With one-shot HSE06 on r2SCAN+rVV10 orbitals and geometries, we obtain for a t-HfO2 (100) slab in vacuum (P42/nmc, 8 cation layers) (both surfaces with 1 × (2 F in place of one O) per 37 Å² cell each, indexed to a 3.6 Å × 3.6 Å × 5.2 Å cell) (remark: not checked against measurements; it may have no barrier to the lower form; only metastable) a surface energy per unit area (mean of both faces, relative to the crystal and free HF and H2O at 0 K) of 0.28 J/m^2 and a formation energy relative to bulk monoclinic P21/c and gas-phase HF and H2O at 0 K of 236.4 meV per cation.